Computed values

| formula | symmetry | case | functional | result |
|---|---|---|---|---|
| silver copper iodide Ag₄CuI₅ | I-4 | - | r²SCAN+rVV10 | net spin moment 0.00 Bohr magnetons per atom |
| Sc4SiSe3 | I4/mmm | spin-orbit: if heavy | DFT (r2SCAN) | r2SCAN square-wire resistivity ρ (w = 8 nm, T = 300 K, any SOC correction included) 30.5 μΩ·cm |
| cesium rubidium tantalum oxide Cs₂RbTaO₄ | R-3 | (14-50) surface | DFT (r2SCAN) | IP 3.97 eV |
| NiAs-type nickel(II) telluride | P6₃/mmc | - | r²SCAN, from the Fermi surface | ⟨ħω_p⟩ 4.76 eV |
| gallium aluminum nitride GaAlN₂ | P3m1 | (11-20) surface | DFT (r2SCAN) | surface energy γ 2.21 J m⁻² |
| aluminum silicide Al₃Si | Pm-3m | spin-orbit: if heavy | anisotropic Eliashberg theory in r²SCAN | Tc (anisotropic Eliashberg, r2SCAN, any SOC correction included) 6.8 K |
| Ge4SeS7 | C2/c | - | optB86b-vdW | mean atomic volume 25.1 Å³/atom |
| platinum tin oxide PtSnO₄ | C2/m | temperature: 300 | Boltzmann equation in PET-MAD, on a structure that the potential relaxed and DFT didn't | average κL at 300 K (MLIP, BTE) 27.16 W m⁻¹ K⁻¹; largest eigenvalue of the κl tensor at 300 K (MLIP + BTE) 53.92 W m⁻¹ K⁻¹; MLIP-BTE phonon thermal conductivity at 300 K, minimised over all directions 10.27 W m⁻¹ K⁻¹; MLIP-based Boltzmann-transport lattice thermal conductivity anisotropy (highest/lowest direction) at 300 K 5.25; average isotopically pure lattice thermal conductivity at 300 K (BTE, machine-learning potential) 27.70 W m⁻¹ K⁻¹; MLIP-predicted mean relative line width of the phonon modes at 300 K from the Peierls-Boltzmann equation 0.70 % |
| aluminum tin fluoride AlSnF₅ | P2₁ | - | DFT (r2SCAN) | net spin moment 0.00 Bohr magnetons per atom |
| Ca₈Pd₇Ag intermetallic | Pm-3m | (321) surface | DFT-PBEsol | surface energy γ 0.82 J m⁻² |
| radium zirconium selenide RaZrSe₃ | P6₃cm | - | r²SCAN+rVV10 | bulk elastic modulus 38 GPa |
| ZnAlP₂N₅ | Cm | temperature: 300, grain: 20 | Boltzmann equation in r²SCAN | directionally averaged lattice thermal conductivity κL at 300 K from the r2SCAN phonon BTE 26.34 W m⁻¹ K⁻¹; lattice thermal conductivity along the least conductive direction at 300 K (BTE, r2SCAN) 13.98 W m⁻¹ K⁻¹; κL,max/κL,min at 300 K (r2SCAN, BTE) 3.46; average phonon broadening relative to mode frequency at 300 K from the BTE with the r2SCAN functional 1.05 %; coherence fraction κC/(κP + κC) at 300 K from r2SCAN BTE calculations 0.65 %; r2SCAN orientationally averaged lattice thermal conductivity κ_lat for 20 nm grains at 300 K 9 W m⁻¹ K⁻¹ |